Computed values

V_O + Cl near the interface of a-SiO2 on a-InGaZnO4, within non-crystalline SiO2, 0.3 Å from interface no. 1 by HISS (remark: one site in one model; not checked against measurements) -> E_bind of Cl (isolated-atom reference, positive = stable against loss of the atom), same charge +1 with and without the atom 3.53 eV, binding energy with respect to atomic Cl (positive = exothermic binding) at EF = EC of amorphous InGaZnO4 3.00 eV